Formula & Space group & Case & Functional & Remark & Result \\
\hline
CuPt-ordered Ga₀.₅Al₀.₅As & - & - & PET-OMat-S (machine-learned potential) & - & lowest zone-center optical phonon frequency (negative if imaginary) 64.87 cm-1 \\
ordered In₀.₂Ga₀.₈Sb & #8 & - & PET-OMat-S (machine-learned potential) & - & E_f -0.13 eV per atom \\
ZrTi3Si4 & Pmmm & +2% uniaxial strain along [100] & PBEsol & - & density of states N(E) averaged over approximately E_F ± 0.2 eV 0.569 states/eV per atom; total energy per atom referenced to zero strain 2.066 meV per atom; axial stress under uniaxial loading (tensile positive) 2.194 GPa \\
rutile tin dioxide & - & biaxial ε_∥ = -2%, (110) plane & SevenNet-0 (machine-learned potential) & - & total energy per atom referenced to zero strain 14.80 meV per atom; half-trace of the in-plane stress tensor (compression negative) -9.864 GPa \\
ScGe₂SbSe₅ & #156 & - & RPBE & doubtful: it includes the strain energy of another functional's geometry & E_f -0.54 eV per atom \\
Ga6SbBi5 & Pmm2 & +2.4% uniaxial strain along [100], other dimensions held & r²SCAN & - & density of states N(E) averaged over approximately E_F ± 0.4 eV 0.081 states/eV per atom; total energy per atom referenced to zero strain 4.108 meV per atom; axial stress under uniaxial loading (tensile positive) 1.809 GPa \\
α-Sn & Fd-3m & -1.6% uniaxial strain along [001] & GFN1-xTB (tight binding) & - & lowest zone-center optical phonon frequency (negative if imaginary) 213.0 cm-1 \\
HfZrSn2Se8 & - & sheet, +2.4% uniaxial strain in its plane, at right angles to a shortest lattice vector, other dimensions held & PBEsol & - & uniaxial stress (tension positive) 1.230 N/m \\